First-principles data

YGaGeO5 (space group Pbam) | r²SCAN | E_form: -2.62 eV atom⁻¹
PrZn3P3 (space group P63/mmc) | r²SCAN | E_form: -0.72 eV atom⁻¹
Cu4ZrS4 (space group P-42m) | HSE06+D3 | E_form: -0.64 eV atom⁻¹
Pt5AgP (space group P4/mmm) | r²SCAN | E_form: -0.22 eV atom⁻¹
ScMo2CN2 (space group P63/mmc) | r²SCAN | E_form: -0.97 eV atom⁻¹
YPd2Sb (space group Fm-3m) | r²SCAN | E_form: -0.89 eV atom⁻¹
Lu2NiSi (space group Amm2) | PBE | E_form: -0.65 eV atom⁻¹
HfPt2 (space group Pnma) | r²SCAN | E_form: -1.14 eV atom⁻¹
LaCuBeAs2 (space group P3m1) | r²SCAN | E_form: -0.78 eV atom⁻¹
CaHPO4 (space group P-1) | r²SCAN | E_form: -2.56 eV atom⁻¹ [experimental value: formation enthalpy = -435.2 kcal/mol (298 K)]
La2SbI2 (space group P-3m1) | rev-vdW-DF2 | E_form: -1.43 eV atom⁻¹
RhSbS (space group P213) | r2SCAN+rVV10 | E_form: -0.69 eV atom⁻¹
VCrB4 (space group Immm) | r²SCAN | E_form: -0.55 eV atom⁻¹
tetragonal Sr2MgMoO6 | r2SCAN+rVV10 | E_form: -2.96 eV atom⁻¹
Pt6Sb2P (space group I4/mmm) | PBE | E_form: -0.29 eV atom⁻¹
CsHf3ZrN5 (space group R3m) | r2SCAN+rVV10 | E_form: -1.73 eV atom⁻¹